## Bi6Ba8O21 (P-1)
r2SCAN results
DOS(E_F): 0.11 per eV per atom

## NbVIr6 (P-6m2)
r2SCAN results
DOS(E_F): 0.36 per eV per atom

## Sn4Ga3CaBa2 (P-4m2)
r2SCAN results
DOS(E_F): 0.47 per eV per atom

## LaCeCu2Bi2Sb2 (P4mm)
r2SCAN+rVV10 results
DOS(E_F): 0.38 per eV per atom

## SnZrRh2 (Pmmn)
r2SCAN results
DOS(E_F): 0.50 per eV per atom

## In3PdLa4 (P4/mmm)
r2SCAN results
DOS(E_F): 0.71 per eV per atom

## AlPdCu2Se4 (I-42m)
r2SCAN results
DOS(E_F): 0.57 per eV per atom

## InZr3N (R-3c)
r2SCAN results
DOS(E_F): 0.59 per eV per atom

## Ag2Rh2Ca5 (Cmce)
r2SCAN results
DOS(E_F): 0.47 per eV per atom

## Ru5CrSc6 (Cmmm)
r2SCAN results
DOS(E_F): 0.51 per eV per atom

## Pt5Ni2Si (Pbam)
r2SCAN results
DOS(E_F): 0.45 per eV per atom

## SrLa2Rh (R3m)
r2SCAN results
DOS(E_F): 0.56 per eV per atom

## In3Zn4MgBa2 (P-4m2)
r2SCAN results
DOS(E_F): 0.49 per eV per atom

## Sc2MgTiO (P4/mmm)
r2SCAN results
DOS(E_F): 0.37 per eV per atom

## Zr2CaH7 (I4mm)
r2SCAN results
DOS(E_F): 0.061 per eV per atom

## RuS (P4/nmm)
r2SCAN+rVV10 results
DOS(E_F): 0.29 per eV per atom

## NiSc3Si3 (Pnma)
r2SCAN results
DOS(E_F): 0.51 per eV per atom

## InYCsTe3 (P2_1/m)
r2SCAN+rVV10 results
DOS(E_F): 0.37 per eV per atom

## PtTa2 (Fmmm)
r2SCAN results
DOS(E_F): 0.87 per eV per atom

## AlGa2Mg3 (Ibam)
r2SCAN results
DOS(E_F): 0.27 per eV per atom

## Sn7Sc3 (Cmmm)
r2SCAN results
DOS(E_F): 0.36 per eV per atom

## BePd6Sb2 (P-62m)
r2SCAN results
DOS(E_F): 0.26 per eV per atom

## InPdNi2Sc4 (R-3m)
r2SCAN results
DOS(E_F): 0.55 per eV per atom

## Ca9In4 (I4/m)
r2SCAN results
DOS(E_F): 0.80 per eV per atom

## CuSbSe3 (Cmc2_1)
r2SCAN+rVV10 results
DOS(E_F): 0.71 per eV per atom

## Bi3Sr5O12 (P-1)
r2SCAN results
DOS(E_F): 0.14 per eV per atom

## GaZn2Ir5B2 (P4/mbm)
r2SCAN results
DOS(E_F): 0.22 per eV per atom

## Ga6Ru5Fe (Immm)
r2SCAN results
DOS(E_F): 0.29 per eV per atom

## Al9PdBa (P6_3/mmc)
r2SCAN results
DOS(E_F): 0.28 per eV per atom

## La3Al3Sn2 (Cmcm)
r2SCAN results
DOS(E_F): 0.54 per eV per atom

## In4Pd5Sc (P4/mmm)
r2SCAN results
DOS(E_F): 0.37 per eV per atom

## ZnAuPtNb (P4mm)
r2SCAN results
DOS(E_F): 0.49 per eV per atom